Simulation summary

HSE06 on r2SCAN+rVV10 geometries run on polar orthorhombic (Pca21) HfO2 with Ti on 12.5% of the cation sites, (001) film at 0% biaxial strain, one quasi-random Hf28Ti4O64 cell, lowest unconstrained path found for polarization reversal in 32 formula units finished: calculated band gap (at the transition state) = 4.61 eV
HSE06 on r2SCAN+rVV10 geometries run on non-polar orthorhombic (Pbcn) Hf0.5Zr0.5O2 with Sr on 6.25% of the cation sites and Nb on 12.5% of the cation sites, stress-free, one quasi-random Hf13Zr13Nb4Sr2O64 cell (remark: not checked against measurements) finished: calculated band gap (counting any defect levels) = 4.70 eV
HSE06 on r2SCAN+rVV10 geometries run on w-Al0.67Sc0.33N with 2.08% As on the anion sublattice, stress-free, one quasi-random Al32Sc16N47As cell, lowest unconstrained path found for polarization reversal in 48 formula units finished: calculated band gap (at the transition state) = 3.48 eV
DD-PBE0 on r2SCAN+rVV10 geometries run on anatase TiO2/SnO2 (100) superlattice, 2 and 2 cation planes in turn, stress-free, space group Pmna (remark: not checked against measurements) finished: calculated band gap = 4.92 eV